Simulation summary

Task: estimate the HSE06 on r²SCAN geometries result for an O atom (bonded to 1 Ga and 3 Zn; 3.03 Å from the defect) at an O vacancy (charge 0; the missing O was bonded to 2 Ga and 1 Zn; nearest metals Zn at 1.4 Å, Ga at 1.6 Å, Ga at 2.6 Å, Ga at 3.2 Å and Zn at 3.5 Å) in InGaZnO4 (amorphous, quench rate = 3 K/ps) (remark: such values missed their lab check; a learned potential made the glass).
Answer: ¹⁷O C_Q 2.20 MHz

Task: estimate the HSE06 on r²SCAN geometries result for an O atom (bonded to 2 Ga at 1.76 to 1.80 Å) in non-crystalline Ga-Zn oxide of metal composition Ga:Zn = 2:1 (defect-free, quenched sample 1) (remark: such values missed their lab check; a learned potential made the glass).
Answer: ¹⁷O C_Q 5.07 MHz

Q: What does LAK on r²SCAN geometries give for an O atom (bonded to 3 Ga; 2.94 Å from the defect) at an O vacancy holding one H (charge -1; as H on metal; the missing O was bonded to 3 Ga; nearest metals Ga at 1.3 Å, Ga at 1.8 Å, Ga at 2.5 Å, Ga at 3.0 Å and Ga at 3.1 Å) in non-crystalline Ga2O3 (remark: such values missed their lab check; a learned potential made the glass; metals trap two of the electrons, and in HSE06 such forms are almost never as stable as charge +1)?
A: The ¹⁷O C_Q is 4.64 MHz.

Task: estimate the r²SCAN result for an O atom (bonded to 2 In and 1 Ga; 3.38 Å from the defect) at interstitial H (charge -1; as a hydroxyl; nearest metals In at 2.4 Å, Ga at 2.5 Å, In at 2.5 Å, In at 2.7 Å and Ga at 3.0 Å) in non-crystalline In-Ga oxide of metal composition In:Ga = 1:1 (remark: such values missed their lab check; a learned potential made the glass; metals trap two of the electrons, and in HSE06 such forms are almost never as stable as charge +1; includes a lasting rearrangement of the glass).
Answer: ¹⁷O C_Q 5.00 MHz and EFG asymmetry parameter η 0.13

Task: estimate the r²SCAN result for an O atom (bonded to 4 In; to 3 In without the defect; 3.76 Å from the defect) at an O vacancy holding one H (charge +1; as H on metal; the missing O was bonded to 4 In; nearest metals In at 2.2 Å, In at 2.2 Å, In at 2.3 Å, In at 2.3 Å and In at 3.4 Å) in amorphous In-Ga-Zn oxide (In:Ga:Zn = 10:1:1) (remark: such values missed their lab check; a learned potential made the glass).
Answer: ¹⁷O C_Q 3.48 MHz and EFG asymmetry parameter η 0.15

Task: estimate the HSE06 on r²SCAN geometries result for an O atom (bonded to 1 In, 1 Ga and 2 Zn; 2.69 Å from the defect) at an O vacancy holding two H (charge +2; as one H on metal and a hydroxyl; the missing O was bonded to 1 In, 1 Ga and 2 Zn; nearest metals Ga at 1.9 Å, Zn at 2.0 Å, Zn at 2.2 Å, In at 3.1 Å and Ga at 3.5 Å) in non-crystalline In–Ga–Zn oxide with [In]:[Ga]:[Zn] = 1:3:6 (remark: such values missed their lab check; a learned potential made the glass).
Answer: ¹⁷O C_Q -3.16 MHz

Q: What does LAK on r²SCAN geometries give for an O atom (bonded to 4 In at 2.15 to 2.26 Å) in non-crystalline In2O3 (defect-free, quenched sample 2) (remark: such values missed their lab check; a learned potential made the glass)?
A: The ¹⁷O C_Q is -2.41 MHz.

Q: What does HSE06 on r²SCAN geometries give for an O atom (bonded to 1 In, 1 Ga and 2 Zn at 2.00 to 2.16 Å) in non-crystalline In–Ga–Zn oxide with [In]:[Ga]:[Zn] = 3:1:2 (defect-free, quenched sample 1) (remark: such values missed their lab check; a learned potential made the glass)?
A: The ¹⁷O C_Q is -2.59 MHz.